Computed values

compound & symmetry & case & theory & result \\
\hline
MoNbN2 & P3m1 & at 10 GPa & r²SCAN & unit-cell parameter a 3.494 Å; c-axis length 13.21 Å; ρ_calc 7.738 g/cm3; mean nearest-neighbour distance 2.043 Å; mean Mo-site bond distance (CN = 5) 2.104 Å \\
LaYO3 & P3m1 & at 10 GPa & GGA-PBEsol & unit-cell parameter a 3.732 Å; c-axis length 5.665 Å; ρ_calc 6.704 g/cm3; mean nearest-neighbour distance 2.270 Å; minimum first-shell coordination distance d_min of O 2.165 Å; maximum first-shell bond length around oxygen 3.005 Å \\